Simulation summary

At the HSE06-D3(BJ)//r2SCAN+rVV10 level, the reaction O-GaEt2* + N2O → O-GaEt(OEt)* + N2 (oxidant's insertion; following O-H* + GaEt3 → O-GaEt2* + C2H6; the grafted Ga is bonded to one O and one OH of the surface) on α-cristobalite SiO2(101) with 4.9 single silanols per nm² (1.63 nm² cell) (remark: not checked against measurements) shows an activation energy from the adsorbed state of 2.16 eV, a transition state energy E_TS referenced to the non-interacting reactants of 1.92 eV, an E(TS) − E(adsorbed products) of 5.30 eV and an overall activation energy (maximum energy increase from any state to any later state, including desorption) of 2.16 eV.